DFT results

Within SCAN, W5TiN6 (space group P3m1) is found to have a D(E) averaged from about 0.4 eV below to about 0.4 eV above EF of 0.555 states/eV per atom.

Within PBEsol+DMFT, CrPdNi2 (space group F222) is found to have a computed E_gap of 0.00 eV.

Within DFT-PBEsol, Hf2FeIr2CoGa2 (space group P-4m2) is found to have a D(E) averaged from about 0.2 eV below to about 0.2 eV above EF of 0.337 states/eV per atom, a spin polarisation near the Fermi level of -5.92 %, an arithmetic mean of the Voigt and Reuss shear moduli of 75.31 GPa, a Young's modulus (Voigt–Reuss–Hill average) of 202.1 GPa, an elastic modulus C11 of 328.9 GPa and an elastic modulus C12 of 128.2 GPa.

SrCa2Al4O9 (space group R32) was studied in GW (G₀W₀@PBE), where its computed direct band gap equals 5.109 eV.

Within HSEsol, LaEuAg2Cu2Ge4 (space group C222) (using the SrEuAg2Cu2Ge4 cell parameters) is found to have a D(E) averaged from about 0.2 eV below to about 0.2 eV above EF of 0.237 states/eV per atom, a spin polarisation near the Fermi level of 5.21 % and a max. atomic spin moment ms of 6.937 Bohr magnetons.

Within LAK, BeAs2 (space group C2/c) is found to have a computed direct band gap of 0.986 eV.

Within DFT (r2SCAN), Ti4C3As (space group R-3m) is found to have a calculated density of 5.337 g/cm^3, a mean nearest-neighbor separation of 2.196 angstrom, a cell length a of 3.149 angstrom, a c-axis lattice parameter of 32.87 angstrom and an average nearest-neighbor distance at the 12-coordinate As site of 2.891 angstrom.

Within PBEsol+SOC, FeRhAu (space group P4/nmm) is found to have a total magnetic moment per atom of 0.97 μB per atom.

CrRu3 (space group Pm-3m) (+0.8% uniaxial strain along [001]) was studied in DFT-PBEsol, where its computed E_gap equals 0.00 eV.

Within DFT (r2SCAN), Pb2Sn2MgS5 (space group R3m) (at 8 GPa) is found to have a relative volume variation of -10.02 %.

C4H6I2N2Zn (space group Cmcm) was studied in r2SCAN+rVV10, where its computed direct band gap equals 4.251 eV.

CdMoF6 (space group R-3) was studied in DFT (r2SCAN), where its computed E_gap equals 0.57 eV.

Within MACE-MPA-0+D3(BJ) (machine-learned potential), CdLa2MnO6 (space group R-3) is found to have a min. optical phonon freq. at Γ (imag. as negative) of 82.24 1/cm.

Within hybrid DFT (HSE06), VNi (space group Pmma) (remark: doubtful: it includes the strain energy of another functional's geometry) is found to have a formation energy per atom of -0.11 eV/atom.

Within DFT (r2SCAN), SrNiFeF7 (space group C2) is found to have a total magnetic moment per atom of 0.00 μB per atom.

Within DFT (r2SCAN), TbMnSb2 (space group P4/nmm) (remark: doubtful: the run may have ended in a false, metastable or unconverged electronic or spin state) is found to have a total magnetic moment per atom of 1.49 μB per atom.

Within DFT (LDA), BaAuP (space group P-6m2) is found to have a cell volume per atom of 24.4 Å³ per atom.

HfPoSe4 (space group P2/m) was studied in LAK, where its hole conductivity effective mass (directional harmonic mean) equals 0.379 m_0.

Within r2SCAN+D3(BJ), C10H12Br2CuN4O2 (space group P-1) (at 2 GPa) is found to have a min. optical phonon freq. at Γ (imag. as negative) of 46.41 1/cm.

Within DFT (r2SCAN), IrRh3Al12 (space group Imm2) is found to have a cell length a of 4.257 angstrom, a cell length b of 15.48 angstrom, a c-axis lattice parameter of 7.373 angstrom, a calculated density of 5.637 g/cm^3 and a mean nearest-neighbor separation of 2.501 angstrom.

AuRhO2 (space group R-3m) (+1.8% shear strain between [1-100] and [0001]) was studied in BLYP (remark: doubtful), where its hole conductivity effective mass (directional harmonic mean) equals 2.200 m_0.

Within hybrid DFT (HSE06), In4AlN3As2 (space group Cm) (ε = +2% along [010], all other strain components zero) is found to have a D(E) averaged from about 0.2 eV below to about 0.2 eV above EF of 0.041 states/eV per atom, an E_strained − E_unstrained of 3.808 meV atom⁻¹ and a uniaxial stress σ (positive in tension) of 3.330 GPa.

Measurements on Fe2C (ε) find a saturation moment per atom of 1.15 μB. diiron carbide (space group I4/mcm) was studied in DFT-PBEsol, where its total magnetic moment per atom equals 1.06 μB per atom.

CdAl2O4 (space group P-42m) was studied in DFT-PBEsol (remark: without LO-TO splitting), where its highest optical phonon frequency at Γ equals 724 1/cm.